Calculated properties

[r²SCAN] barium rhodate (BaRhO3) (Pm-3m, no. 221): magnetic-moment-induced volume change ΔV/V = 1.21 %, magnetic deformation Σ_M = 0.23 %
[GGA-PBEsol] Ga2Mn4TiZn (I4_1/amd, no. 141): magnetic-moment-induced volume change ΔV/V = 3.33 %, magnetic deformation Σ_M = 0.94 %